Relaxed structures from a DFT study of Be on In's site at the P core of the perfect 60° dislocation in InP (F-43m)

They can include metastable forms and reference structures, such as a clean host or a free molecule. Learned potentials proposed many of the starting structures, and made any amorphous part.

The defect in the dipole's cell (BeIn287P288, net moment 1 μB), relaxed in r2SCAN:
576
Lattice="19.6787 -20.5315 -0.9592 23.5939 20.5315 0.4259 0 0 16.707" pbc="T T T"
P 23.926 -3.851 -0.055
In 19.035 -2.981 -0.063
In 26.338 -2.995 -0.051
P 11.554 -1.195 -0.148
P 16.698 -3.886 0.045
P 21.707 -7.258 0.126
P 29.089 -7.192 0.141
In 24.112 -6.412 0.094
P 31.576 -3.571 0.095
P 21.518 -17.533 0.206
In 23.974 -16.658 0.199
P 24.137 -14.091 0.222
In 26.584 -13.261 0.23
P 26.642 -10.674 0.194
In 21.774 -9.818 0.2
In 29.076 -9.806 0.22
In 16.892 -6.423 0.208
In 31.517 -6.227 0.195
In 16.81 -16.677 0.266
P 16.948 -14.123 0.333
In 19.344 -13.239 0.26
P 19.375 -10.684 0.26
In 14.617 -9.838 0.392
P 14.537 -7.315 0.403
Be 11.975 -3.309 0.433
In 34.206 -2.894 0.408
P 12.245 -10.72 0.528
In 9.84 -6.596 0.638
P 42.15 -0.465 0.578
In 37.479 0.434 0.612
P 10.027 -4.115 0.748
P 35.005 -0.417 0.691
P 7.426 -7.325 0.758
P 38.006 2.955 0.765
In 5.383 -2.943 0.921
In 33.452 4.061 0.938
In 35.861 7.299 0.885
P 33.443 6.565 0.998
P 6.098 -0.449 1.111
In 1.331 0.464 1.099
P 31.094 3.175 1.066
In 31.029 10.69 1.102
In 8.635 0.36 1.169
P 9.226 2.886 1.189
In 28.665 7.351 1.173
P 28.629 9.876 1.203
In 11.795 3.64 1.316
P 11.773 6.269 1.267
P 26.315 6.42 1.302
In 14.195 7.211 1.328
P 14.21 9.826 1.26
P 21.489 9.811 1.341
In 16.647 10.671 1.326
In 23.887 10.691 1.305
P 23.956 13.249 1.341
P 16.729 13.256 1.327
In 26.353 14.15 1.292
In 26.448 3.876 1.357
P 19.117 6.389 1.385
In 21.521 7.25 1.37
In 19.177 14.092 1.365
P 19.41 16.655 1.431
P 26.563 16.701 1.386
In 21.871 17.546 1.432
P 14.929 -0.537 1.521
P 16.86 2.955 1.456
P 24.108 2.956 1.471
In 19.267 3.825 1.477
In 17.275 0.404 1.648
P 22.16 -0.467 1.731
P 29.32 -0.424 1.719
In 24.524 0.423 1.716
P 20.268 -3.852 2.046
In 22.651 -2.995 2.008
In 31.425 0.85 2.02
P 27.675 -3.807 2.074
In 15.392 -3.041 2.066
In 30.117 -2.899 2.122
P 25.371 -7.248 2.195
In 20.478 -6.403 2.207
In 27.793 -6.385 2.213
P 17.938 -17.567 2.345
In 20.357 -16.659 2.3
P 20.523 -14.101 2.343
In 22.94 -13.233 2.312
P 22.989 -10.668 2.291
P 30.277 -10.721 2.324
In 25.411 -9.823 2.276
P 18.101 -7.275 2.296
P 32.731 -7.162 2.307
P 13.054 -3.891 2.25
In 15.805 -13.229 2.433
In 18.184 -9.82 2.352
P 15.802 -10.691 2.468
In 13.328 -6.398 2.466
In 35.205 -6.39 2.453
P 35.396 -3.811 2.504
In 11.053 -9.914 2.632
In 37.917 -2.994 2.564
P 11.017 -7.414 2.704
P 38.573 -0.487 2.694
In 41.026 0.433 2.673
In 8.864 -3.228 2.823
In 34.053 0.679 2.82
In 6.295 -6.444 2.861
In 36.954 3.918 2.867
P 6.438 -3.91 2.969
P 34.561 3.16 3.005
P 37.016 6.443 2.958
In 32.261 7.371 3.102
P 2.479 -0.43 3.174
In 4.957 0.458 3.202
P 5.486 2.993 3.242
In 29.918 4.041 3.167
P 29.871 6.549 3.248
P 32.221 9.881 3.174
P 9.572 -0.766 3.265
In 7.995 3.788 3.275
P 8.107 6.375 3.281
In 10.566 7.192 3.345
In 13.006 10.745 3.335
In 27.451 10.724 3.302
P 13.146 2.852 3.413
P 15.456 6.375 3.433
In 25.116 7.278 3.394
P 17.865 9.813 3.42
P 25.072 9.829 3.385
In 20.287 10.667 3.431
P 27.49 13.262 3.365
In 22.787 14.114 3.438
In 13.597 0.275 3.505
P 27.646 3.006 3.451
In 15.563 3.79 3.513
In 22.896 3.837 3.547
P 22.737 6.393 3.461
In 17.88 7.237 3.465
P 20.369 13.233 3.45
P 23.023 16.671 3.513
In 25.448 17.588 3.485
P 20.516 2.963 3.585
P 18.54 -0.456 3.778
P 25.758 -0.475 3.84
In 20.914 0.419 3.785
In 28.076 0.494 3.769
P 23.924 -3.852 4.122
In 19.003 -2.984 4.097
In 26.336 -2.995 4.126
P 16.65 -3.877 4.183
P 21.705 -7.257 4.303
P 29.089 -7.191 4.319
In 24.111 -6.413 4.272
P 31.575 -3.57 4.273
P 21.521 -17.534 4.381
In 16.81 -16.676 4.443
In 23.979 -16.662 4.376
P 24.139 -14.094 4.399
In 26.585 -13.264 4.408
In 19.344 -13.239 4.438
P 19.375 -10.683 4.437
P 26.642 -10.676 4.371
In 21.774 -9.817 4.378
In 29.076 -9.804 4.4
In 16.884 -6.412 4.376
In 31.517 -6.227 4.372
P 11.455 -0.665 4.417
P 16.949 -14.122 4.511
P 14.518 -7.284 4.542
In 12.094 -3.135 4.506
In 14.609 -9.817 4.554
In 34.207 -2.894 4.585
P 12.245 -10.717 4.705
In 9.83 -6.624 4.804
P 42.157 -0.464 4.752
In 37.479 0.434 4.789
P 7.413 -7.337 4.934
P 9.822 -4.136 4.941
P 35.005 -0.417 4.868
P 38.006 2.955 4.942
In 5.401 -2.944 5.075
In 33.452 4.063 5.115
In 35.862 7.301 5.061
P 31.095 3.176 5.243
P 33.444 6.567 5.174
P 6.069 -0.454 5.299
In 8.6 0.377 5.31
In 1.343 0.463 5.268
In 28.662 7.347 5.349
In 31.019 10.68 5.277
P 9.225 2.894 5.366
P 11.777 6.26 5.443
P 14.211 9.829 5.438
P 28.621 9.87 5.379
In 11.801 3.615 5.475
In 26.447 3.873 5.534
P 26.312 6.418 5.479
In 14.191 7.213 5.505
In 21.524 7.251 5.547
P 21.491 9.813 5.517
In 16.648 10.674 5.504
In 23.889 10.692 5.48
P 23.959 13.249 5.517
P 16.73 13.258 5.504
In 19.178 14.093 5.542
In 26.355 14.15 5.466
P 16.862 2.96 5.632
P 24.106 2.955 5.648
P 19.119 6.391 5.562
P 19.411 16.656 5.608
P 26.577 16.699 5.552
In 21.872 17.548 5.608
P 14.936 -0.547 5.69
In 19.269 3.826 5.655
In 17.275 0.41 5.829
P 22.158 -0.466 5.909
P 29.32 -0.424 5.896
In 24.522 0.421 5.893
P 20.25 -3.85 6.211
In 22.639 -2.997 6.178
In 31.425 0.851 6.199
P 27.672 -3.807 6.252
In 15.491 -3.018 6.287
In 30.116 -2.899 6.299
P 25.369 -7.249 6.373
In 20.472 -6.4 6.381
In 27.792 -6.385 6.391
P 17.939 -17.566 6.522
In 20.359 -16.66 6.477
P 20.523 -14.101 6.521
In 22.941 -13.235 6.489
P 22.988 -10.668 6.469
P 30.278 -10.725 6.501
In 18.18 -9.816 6.526
In 25.411 -9.824 6.454
P 18.092 -7.269 6.466
P 32.731 -7.162 6.484
In 15.802 -13.219 6.605
P 15.794 -10.679 6.635
In 35.205 -6.39 6.63
P 13.202 -3.956 6.645
In 13.36 -6.475 6.671
P 35.397 -3.811 6.68
In 37.919 -2.994 6.741
In 11.051 -9.913 6.808
In 41.031 0.434 6.847
P 11.016 -7.408 6.877
P 38.577 -0.487 6.869
In 6.291 -6.447 7.04
In 34.054 0.679 6.997
In 36.954 3.919 7.044
In 8.797 -3.184 7.056
P 37.016 6.445 7.135
P 6.391 -3.912 7.159
P 34.562 3.16 7.181
In 29.917 4.041 7.344
In 32.261 7.37 7.279
P 32.219 9.881 7.349
P 9.54 -0.739 7.438
P 2.465 -0.432 7.356
In 4.937 0.454 7.385
P 5.486 2.987 7.42
P 29.87 6.549 7.424
In 7.996 3.787 7.452
P 8.108 6.374 7.46
In 10.57 7.186 7.518
In 13.005 10.744 7.512
In 27.448 10.722 7.48
P 27.485 13.259 7.543
In 13.564 0.261 7.65
P 13.142 2.843 7.584
P 27.646 3.005 7.628
P 15.454 6.372 7.608
P 22.737 6.393 7.638
In 17.877 7.235 7.641
In 25.115 7.277 7.572
P 17.865 9.811 7.597
P 25.07 9.827 7.563
In 20.286 10.666 7.607
P 20.369 13.232 7.626
In 22.787 14.113 7.613
In 15.557 3.785 7.689
In 22.896 3.838 7.725
P 23.026 16.669 7.686
In 25.454 17.584 7.652
P 20.516 2.965 7.763
In 28.074 0.493 7.946
P 18.544 -0.458 7.957
P 25.755 -0.475 8.018
In 20.915 0.422 7.964
P 23.913 -3.85 8.297
In 19.038 -2.98 8.294
In 26.328 -2.996 8.302
In 24.106 -6.411 8.448
P 16.694 -3.879 8.405
P 31.576 -3.571 8.449
P 26.643 -10.679 8.549
P 21.698 -7.254 8.479
P 29.089 -7.194 8.496
In 31.517 -6.228 8.549
P 21.521 -17.537 8.558
In 16.809 -16.67 8.618
In 23.979 -16.665 8.551
P 24.139 -14.096 8.576
In 26.587 -13.268 8.586
In 19.342 -13.235 8.613
P 19.369 -10.678 8.614
In 21.769 -9.815 8.553
In 29.077 -9.809 8.576
In 16.898 -6.417 8.562
P 11.419 -0.641 8.598
P 16.944 -14.114 8.686
In 14.619 -9.839 8.746
P 14.54 -7.311 8.755
In 12.068 -3.096 8.791
In 34.207 -2.894 8.761
P 12.244 -10.717 8.88
P 42.152 -0.466 8.931
In 9.829 -6.629 8.983
P 35.008 -0.417 9.044
In 37.482 0.435 8.965
P 7.412 -7.339 9.111
P 9.808 -4.141 9.123
P 38.007 2.956 9.119
In 35.86 7.301 9.238
In 5.369 -2.942 9.266
In 33.452 4.062 9.291
In 1.333 0.461 9.449
P 31.095 3.175 9.419
P 33.443 6.566 9.351
P 6.054 -0.457 9.483
In 8.587 0.373 9.504
P 9.219 2.889 9.548
In 28.662 7.346 9.526
In 31.018 10.677 9.454
In 11.798 3.604 9.647
P 11.776 6.251 9.618
P 14.21 9.825 9.615
P 28.62 9.869 9.557
In 26.349 14.146 9.644
In 26.446 3.872 9.711
P 19.116 6.387 9.739
P 26.312 6.417 9.656
In 14.189 7.209 9.68
In 21.52 7.248 9.724
P 21.487 9.81 9.694
In 16.647 10.671 9.68
In 23.886 10.689 9.658
P 23.954 13.246 9.694
P 16.729 13.256 9.681
In 19.177 14.092 9.718
P 26.554 16.695 9.736
P 16.855 2.954 9.808
P 24.105 2.954 9.826
In 19.262 3.821 9.832
P 19.414 16.654 9.784
In 21.876 17.545 9.783
P 14.923 -0.558 9.856
In 17.262 0.402 10.001
P 22.156 -0.467 10.088
P 29.32 -0.424 10.072
In 24.521 0.421 10.072
P 20.254 -3.848 10.414
P 27.673 -3.808 10.425
In 22.642 -2.996 10.365
In 31.426 0.85 10.372
P 25.369 -7.248 10.546
In 15.485 -3.016 10.486
In 30.116 -2.9 10.474
P 22.987 -10.668 10.641
In 25.409 -9.824 10.627
In 20.474 -6.4 10.565
In 27.791 -6.386 10.565
P 17.938 -17.567 10.696
In 20.358 -16.66 10.651
P 20.522 -14.101 10.694
In 22.939 -13.234 10.662
P 30.278 -10.732 10.678
In 18.18 -9.814 10.709
P 18.093 -7.266 10.658
P 32.731 -7.166 10.661
In 15.803 -13.22 10.789
P 15.796 -10.68 10.832
In 35.204 -6.392 10.807
In 13.358 -6.473 10.864
P 13.199 -3.954 10.896
P 35.397 -3.812 10.857
In 37.919 -2.995 10.917
In 11.051 -9.916 10.985
P 38.574 -0.488 11.047
In 41.027 0.433 11.025
P 11.015 -7.411 11.055
In 6.289 -6.451 11.218
In 8.788 -3.193 11.242
In 34.054 0.68 11.172
In 36.954 3.92 11.22
P 6.383 -3.916 11.337
P 37.015 6.445 11.311
P 34.561 3.161 11.358
P 2.459 -0.433 11.537
In 29.918 4.04 11.52
In 32.261 7.368 11.456
P 32.22 9.879 11.525
P 9.547 -0.755 11.628
In 4.93 0.453 11.567
P 5.48 2.985 11.6
In 7.99 3.779 11.632
P 8.107 6.367 11.64
P 29.87 6.548 11.6
In 10.57 7.177 11.695
In 25.113 7.275 11.749
P 25.068 9.825 11.74
In 13.004 10.74 11.689
In 27.446 10.719 11.658
P 27.483 13.257 11.719
In 13.577 0.254 11.833
P 13.138 2.833 11.761
P 27.646 3.005 11.805
P 15.451 6.367 11.785
P 22.733 6.39 11.815
In 17.874 7.231 11.818
P 17.862 9.808 11.774
In 20.283 10.663 11.784
P 20.366 13.229 11.804
In 22.784 14.111 11.791
In 25.447 17.583 11.84
P 20.511 2.96 11.94
In 15.553 3.78 11.866
In 22.891 3.834 11.902
P 23.021 16.668 11.867
P 18.53 -0.46 12.134
In 20.906 0.416 12.142
In 28.076 0.494 12.122
P 25.758 -0.476 12.193
P 23.926 -3.852 12.473
In 19.009 -2.982 12.488
In 26.337 -2.995 12.478
In 24.111 -6.413 12.624
P 16.654 -3.866 12.624
P 31.575 -3.572 12.625
P 21.518 -17.534 12.736
In 23.974 -16.66 12.727
P 26.642 -10.676 12.723
In 21.773 -9.818 12.729
In 29.076 -9.807 12.75
P 21.705 -7.258 12.656
P 29.088 -7.193 12.671
In 16.885 -6.406 12.747
In 31.516 -6.228 12.725
In 16.81 -16.677 12.794
P 24.137 -14.093 12.751
In 26.583 -13.264 12.759
In 19.344 -13.239 12.789
P 19.375 -10.684 12.789
P 11.433 -0.661 12.761
P 16.949 -14.123 12.862
In 14.612 -9.821 12.936
In 34.207 -2.894 12.937
P 14.525 -7.288 12.961
P 12.244 -10.717 13.058
In 12.068 -3.117 13.063
P 42.15 -0.465 13.109
In 37.479 0.434 13.142
In 9.831 -6.639 13.167
P 35.005 -0.417 13.22
P 7.411 -7.344 13.287
P 9.794 -4.152 13.304
P 38.006 2.954 13.295
In 35.862 7.301 13.415
In 5.382 -2.947 13.453
In 33.452 4.063 13.469
P 33.444 6.567 13.529
In 1.331 0.463 13.629
P 31.095 3.177 13.597
In 31.017 10.673 13.631
P 6.054 -0.459 13.663
In 8.591 0.348 13.688
P 9.211 2.869 13.732
In 28.661 7.344 13.702
P 28.619 9.866 13.733
In 11.784 3.584 13.82
P 11.774 6.237 13.798
P 26.311 6.416 13.833
P 14.208 9.819 13.792
In 23.884 10.688 13.835
In 26.348 14.145 13.82
In 26.446 3.872 13.887
P 19.112 6.382 13.915
In 14.186 7.201 13.857
In 21.517 7.245 13.901
P 21.486 9.807 13.871
In 16.645 10.668 13.857
P 23.953 13.245 13.871
P 16.728 13.253 13.858
In 19.176 14.09 13.895
P 26.562 16.694 13.918
P 16.848 2.943 13.986
P 24.106 2.954 14.001
In 19.256 3.816 14.01
P 19.41 16.653 13.962
In 21.871 17.546 13.963
P 14.894 -0.546 14.066
P 29.321 -0.423 14.249
In 17.248 0.388 14.183
In 24.523 0.421 14.247
P 22.159 -0.468 14.261
In 22.653 -2.996 14.536
P 20.271 -3.854 14.578
P 27.676 -3.807 14.603
In 31.425 0.852 14.551
P 25.371 -7.248 14.724
In 20.478 -6.404 14.739
In 27.793 -6.385 14.742
In 15.389 -3.022 14.704
In 30.118 -2.899 14.651
In 20.357 -16.659 14.83
In 22.939 -13.233 14.841
P 22.989 -10.668 14.82
In 25.41 -9.823 14.804
P 18.101 -7.275 14.826
P 32.73 -7.164 14.837
P 17.937 -17.568 14.875
P 20.522 -14.101 14.872
P 30.277 -10.727 14.852
In 18.184 -9.82 14.882
In 15.805 -13.229 14.961
P 15.803 -10.692 15
In 35.204 -6.391 14.983
P 35.396 -3.812 15.033
In 13.334 -6.41 15.065
In 37.916 -2.995 15.094
In 11.053 -9.915 15.163
P 11.015 -7.415 15.239
P 38.572 -0.488 15.224
In 41.025 0.433 15.203
P 13.084 -3.891 15.26
In 6.281 -6.469 15.394
In 34.053 0.679 15.351
In 36.954 3.918 15.397
P 6.38 -3.937 15.526
In 8.797 -3.288 15.468
P 34.561 3.16 15.535
P 37.015 6.443 15.488
In 32.261 7.371 15.634
P 2.463 -0.431 15.716
In 4.933 0.462 15.742
In 29.918 4.042 15.698
P 32.221 9.881 15.703
P 9.557 -0.834 15.805
P 5.479 2.993 15.776
In 7.989 3.787 15.806
P 8.104 6.373 15.814
P 29.87 6.549 15.778
In 27.445 10.714 15.835
In 10.566 7.184 15.864
In 25.113 7.274 15.925
P 25.067 9.823 15.917
In 13.004 10.742 15.863
P 27.476 13.25 15.896
P 13.108 2.824 15.961
P 27.646 3.006 15.982
In 15.549 3.762 16.047
P 15.444 6.353 15.962
P 22.735 6.39 15.991
In 17.869 7.223 15.994
P 17.86 9.802 15.95
In 20.282 10.661 15.961
P 20.366 13.228 15.98
In 22.784 14.11 15.968
P 23.021 16.668 16.043
In 25.446 17.585 16.016
In 13.589 0.282 16.085
P 20.515 2.962 16.115
In 22.894 3.836 16.077
P 18.542 -0.461 16.307
In 20.913 0.419 16.315
In 28.076 0.494 16.299
P 25.758 -0.475 16.37
